Within r²SCAN+rVV10 with HSE06 band edges, orthorhombic AlGaN2(100) [wurtzite (11-20)] on cubic LaAlO3(100) is found to have a VBO (film − the substrate) of 1.79 eV and a CBO (film − the substrate) of 1.31 eV.